First-principles data

According to rev-vdW-DF2, the band of the scissor of NH2 bonded to Hf and Si (3 modes per cell) at the reacting site before the step N-HfCl3* + NH3 → N-HfCl2(NH2)* + HCl (earlier: HfCl4 binds at N-H and loses Cl as HCl) on β-Si3N4(0001) with 6.0 NH2 and 6.0 NH per nm² (1.5 nm² cell) (remark: not checked against measurements) has an infrared intensity (per cell, field normal to the surface) of 28 km/mol.